Computed values

With r2SCAN+rVV10 shifted to the HSE06 gap, we obtain for Tl5I4Cl (No. 79) a computed onset above band gap of 0.06 eV, an onset of direct absorption at 10 per μm of 3.49 eV, a direct absorption at 589 nm of 0.00 per μm and an efficiency of an ideal solar cell 0.5 μm thick by direct absorption of 7.5 %.
Calculations on TlHgAsS3 (No. 64) with r2SCAN+rVV10 shifted to the HSE06 gap yield a computed onset above band gap of 0.42 eV, an onset of direct absorption at 10 per μm of 2.98 eV, a direct absorption at 589 nm of 0.00 per μm and an efficiency of an ideal solar cell 0.5 μm thick by direct absorption of 10.2 %.
With r2SCAN+rVV10 shifted to the HSE06 gap, we obtain for TlScSe4 (No. 125) a computed onset above band gap of 1.25 eV, an onset of direct absorption at 10 per μm of 2.32 eV, a direct absorption at 589 nm of 5.6 per μm and an efficiency of an ideal solar cell 0.5 μm thick by direct absorption of 5.9 %.
With r2SCAN shifted to the HSE06 gap, we obtain for Ag2GeS3 (No. 14) a computed onset above band gap of 0.26 eV, an onset of direct absorption at 10 per μm of 3.28 eV, a direct absorption at 589 nm of 0.00 per μm and an efficiency of an ideal solar cell 0.5 μm thick by direct absorption of 14.1 %.
With r2SCAN shifted to the HSE06 gap, we obtain for RbRuTeO6 (No. 149) a computed onset above band gap of 0.07 eV, an onset of direct absorption at 10 per μm of 2.92 eV, a direct absorption at 589 nm of 0.00 per μm and an efficiency of an ideal solar cell 0.5 μm thick by direct absorption of 13.3 %.
Calculations on La2YCuS5 (No. 62) with r2SCAN shifted to the HSE06 gap yield a computed onset above band gap of 0.71 eV, an onset of direct absorption at 10 per μm of 3.17 eV, a direct absorption at 589 nm of 0.54 per μm and an efficiency of an ideal solar cell 0.5 μm thick by direct absorption of 15.7 %.
With r2SCAN+rVV10 shifted to the HSE06 gap, we obtain for Li2Tl2NpSe4 (No. 12) a computed onset above band gap of 0.62 eV, an onset of direct absorption at 10 per μm of 2.55 eV, a direct absorption at 589 nm of 0.00 per μm and an efficiency of an ideal solar cell 0.5 μm thick by direct absorption of 12.5 %.
Calculations on Pu2SeS2 (No. 71) with r2SCAN+rVV10 shifted to the HSE06 gap yield a computed onset above band gap of 0.03 eV, an onset of direct absorption at 10 per μm of 2.33 eV, a direct absorption at 589 nm of 7.5 per μm and an efficiency of an ideal solar cell 0.5 μm thick by direct absorption of 22.6 %.
With r2SCAN+rVV10 shifted to the HSE06 gap, we obtain for TeSe2 (C2/m) a computed onset above band gap of 0.42 eV, an onset of direct absorption at 10 per μm of 1.87 eV, a direct absorption at 589 nm of 19 per μm and an efficiency of an ideal solar cell 0.5 μm thick by direct absorption of 20.4 %.
With r2SCAN+rVV10 shifted to the HSE06 gap, we obtain for Tl2SbBr5 (No. 5) a computed onset above band gap of 0.06 eV, an onset of direct absorption at 10 per μm of 2.14 eV and an efficiency of an ideal solar cell 0.5 μm thick by direct absorption of 20.3 %.
Calculations on Ba3CaTe4 (No. 65) with r2SCAN+rVV10 shifted to the HSE06 gap yield a computed onset above band gap of 0.41 eV, an onset of direct absorption at 10 per μm of 2.94 eV, a direct absorption at 589 nm of 0.00 per μm and an efficiency of an ideal solar cell 0.5 μm thick by direct absorption of 9.2 %.
With r2SCAN+rVV10 shifted to the HSE06 gap, we obtain for Rb2SrUSe4 (No. 10) a computed onset above band gap of 0.52 eV, an onset of direct absorption at 10 per μm of 3.36 eV, a direct absorption at 589 nm of 0.00 per μm and an efficiency of an ideal solar cell 0.5 μm thick by direct absorption of 5.4 %.